Calculated properties

Crystal  Space group  Case  Theory  Result
TiSn₂PtSe₈  P1  neutral Sn vacancy (VSn) (site 2 of 2), 24-atom cell, μi = μi(pure element)  r2SCAN+rVV10  ΔEf 2.4 eV
AcBr₂I  Cmcm  (110) facet, 8.9 Å thick  HSE06  calculated VBM–CBM gap 3.9 eV